Computed values

- barium strontium copper silicide BaSrCu2Si4 (Amm2), 1 + 1 superlattice: r2SCAN+D4 cell volume per atom 20.0 Å³/atom
- MgP2 (I4122): SG4 cell volume per atom 20.9 Å³/atom
- WMo3Te4Se4 (Pm): HSE06+D3 cell volume per atom 22.5 Å³/atom
- CdMgRbCsSb2 (Pmm2), 1 + 1 superlattice: DFT-r2SCAN cell volume per atom 35.7 Å³/atom
- B2 WMo, 1 + 1 superlattice: DFT-HSE06 cell volume per atom 15.6 Å³/atom
- AlB2-type niobium diboride: DFT-r2SCAN cell volume per atom 9.2 Å³/atom
- SnGeS2 (Pmc21), 3 + 3 superlattice: rev-vdW-DF2 cell volume per atom 22.9 Å³/atom
- tantalum tungsten arsenide TaWAs2 (Pmc21), 1 + 1 superlattice: PET-OMat-S (machine-learned potential) cell volume per atom 17.3 Å³/atom